An In atom (with a share of the trapped electrons; neighbours O at 2.08, 2.09, 2.13 and 2.33 Å; nearest metal In at 2.89 Å; 1.95 Å from the defect) at an O vacancy with one H 3.3 Å away (charge -1; as H on metal; the missing O was bonded to 3 In and 1 Zn; the metals nearest to the vacant site are In at 1.8 Å, In at 1.9 Å, In at 2.0 Å, In at 3.4 Å and In at 3.5 Å) in amorphous In-Zn oxide (In:Zn = 2:1) was studied in r²SCAN (remark: not checked against measurements; a learned potential made the glass; metals trap two of the electrons, and in HSE06 such forms are almost never as stable as charge +1; without the cell's charged background, about 0.2 eV higher per unit of positive charge; with the core hole its sign may differ), where its initial-state In 1s binding-energy shift (relative to its element's mean in the defect-free film) equals 0.14 eV and its initial-state In 1s binding-energy shift (relative to the same atom without the defect) equals 0.43 eV.

Within r²SCAN, an In atom (bonded to 6 O and 1 H; to 6 O without the defect; 2.37 Å from the defect) at interstitial H (charge -1; as H on metal; nearest metals Ga at 1.6 Å, In at 2.4 Å, In at 3.1 Å, In at 3.3 Å and Ga at 3.6 Å) in non-crystalline In-Ga oxide of metal composition In:Ga = 3:1 (remark: not checked against measurements; a learned potential made the glass; usually not the lowest form at this charge; includes a lasting rearrangement of the glass; without the cell's charged background, about 0.2 eV higher per unit of positive charge; with the core hole its sign may differ) is found to have an initial-state In 1s binding-energy shift (relative to its element's mean in the defect-free film) of 0.14 eV and an initial-state In 1s binding-energy shift (relative to the same atom without the defect) of 0.62 eV.

Within r²SCAN, an In atom (bonded to 5 O; to 6 O without the defect; 2.50 Å from the defect) at an O vacancy with one H 4.1 Å away (charge +1; as H on metal; the missing O was bonded to 4 In; the metals nearest to the vacant site are In at 2.2 Å, In at 2.3 Å, In at 2.5 Å, In at 2.7 Å and Zn at 2.9 Å) in amorphous In-Zn oxide (In:Zn = 5:1) (remark: not checked against measurements; a learned potential made the glass; without the cell's charged background, about 0.2 eV higher per unit of positive charge; with the core hole its sign may differ) is found to have an initial-state In 1s binding-energy shift (relative to its element's mean in the defect-free film) of 0.15 eV and an initial-state In 1s binding-energy shift (relative to the same atom without the defect) of 0.27 eV.

Within r²SCAN, an In atom (bonded to 5 O; to 6 O without the defect; 2.88 Å from the defect) at an O vacancy holding two H (charge 0; as two H on metals; the missing O was bonded to 2 In and 2 Ga; nearest metals Ga at 1.6 Å, Ga at 1.9 Å, In at 2.9 Å, In at 3.4 Å and In at 3.5 Å) in amorphous phase of In-Ga-Zn-O with 3:2:1 cation stoichiometry (remark: not checked against measurements; a learned potential made the glass; includes a lasting rearrangement of the glass; with the core hole its sign may differ) is found to have an initial-state In 1s binding-energy shift (relative to its element's mean in the defect-free film) of 0.47 eV and an initial-state In 1s binding-energy shift (relative to the same atom without the defect) of 0.41 eV.

Within r²SCAN, an In atom (neighbours O at 2.02, 2.04, 2.07, 2.18 and 2.40 Å; nearest metal Ga at 2.90 Å; 2.54 Å from the defect) at an O vacancy (charge +2; the missing O was bonded to 1 In and 2 Ga; nearest metals Ga at 2.4 Å, In at 2.5 Å, Ga at 3.4 Å, In at 3.4 Å and Ga at 3.4 Å) in amorphous phase of In-Ga-Zn-O with 2:3:1 cation stoichiometry (remark: not checked against measurements; a learned potential made the glass; includes a lasting rearrangement of the glass; without the cell's charged background, about 0.2 eV higher per unit of positive charge; with the core hole its sign may differ) is found to have an initial-state In 1s binding-energy shift (relative to its element's mean in the defect-free film) of 0.29 eV and an initial-state In 1s binding-energy shift (relative to the same atom without the defect) of 0.29 eV.

Within r²SCAN, an In atom (bonded to 6 O; 3.04 Å from the defect) at interstitial H (charge -1; as a hydroxyl; nearest metals Zn at 2.3 Å, In at 2.5 Å, Ga at 2.8 Å, In at 3.0 Å and Zn at 3.2 Å) in amorphous phase of In-Ga-Zn-O with 5:1:6 cation stoichiometry (remark: not checked against measurements; a learned potential made the glass; it may ionize in a larger cell; metals trap two of the electrons, and in HSE06 such forms are almost never as stable as charge +1; includes a lasting rearrangement of the glass; without the cell's charged background, about 0.2 eV higher per unit of positive charge; with the core hole its sign may differ) is found to have an initial-state In 1s binding-energy shift (relative to its element's mean in the defect-free film) of 0.13 eV and an initial-state In 1s binding-energy shift (relative to the same atom without the defect) of 0.21 eV.

Within r²SCAN, an In atom (bonded to 5 O; 3.60 Å from the defect) at an O vacancy (charge +2; the missing O was bonded to 3 Ga; nearest metals Ga at 1.7 Å, Ga at 2.3 Å, Ga at 2.3 Å, Ga at 3.4 Å and Ga at 3.6 Å) in amorphous phase of In-Ga-Zn-O with 1:4:1 cation stoichiometry (remark: not checked against measurements; a learned potential made the glass; without the cell's charged background, about 0.2 eV higher per unit of positive charge; with the core hole its sign may differ) is found to have an initial-state In 1s binding-energy shift (relative to its element's mean in the defect-free film) of 0.10 eV and an initial-state In 1s binding-energy shift (relative to the same atom without the defect) of 0.24 eV.

Within r²SCAN, an In atom (bonded to 5 O; 3.68 Å from the defect) at interstitial H (charge -1; as H on metal; nearest metals Ga at 1.7 Å, Ga at 1.9 Å, In at 3.3 Å, Ga at 3.4 Å and Ga at 3.4 Å) in non-crystalline In-Ga oxide of metal composition In:Ga = 1:2 (remark: not checked against measurements; a learned potential made the glass; usually not the lowest form at this charge; without the cell's charged background, about 0.2 eV higher per unit of positive charge; with the core hole its sign may differ) is found to have an initial-state In 1s binding-energy shift (relative to its element's mean in the defect-free film) of 0.31 eV and an initial-state In 1s binding-energy shift (relative to the same atom without the defect) of -0.10 eV.